1. hexagonal NiFe in P6̄m2: LDA density of states within about 0.2 eV of the Fermi level 1.172 states/eV per atom, mean Fermi velocity 2.843 10⁵ m/s, spin polarisation near the Fermi level -22.77 %, largest spin moment on one atom 2.137 μB; vs experiment: Fe0.5Ni0.5 (alloy, Fm-3m): ordered moment = 2.54 μB (single crystal, for Fe, 300 K, disordered, neutron scattering)